DFT results

Formula & Space group & Theory & Formation energy [eV per atom] \\
\hline
Ti2SnPtSe8 & P2/m & rev-vdW-DF2 & -0.67 \\
Li$_3$ScBi$_2$ & P$\bar{3}$m1 & DFT-PBEsol & -0.62 \\
ScMnGe & P4/nmm & DFT (LDA) & -0.58 \\
HfPd$_8$ & I4/mmm & DFT-PBEsol & -0.45 \\